Calculated properties

[PBEsol on HSE06 geometries] rutile SnO2, osmium substituting for tin, charge +3, spin 1/2, about D2h symmetry, nucleus: Os with 6 O at 1.85 to 1.89 Å, part of the defect and with the most spin (remark: transition-metal guests' couplings missed their lab check; much of the isotropic part may be the PAW potential's error; the PAW potential made test molecules' isotropic parts too large; the orbital term is left out, and may be large; the isotropic part lacks core polarization): isotropic hyperfine interaction constant for the osmium-189 nucleus = -101 MHz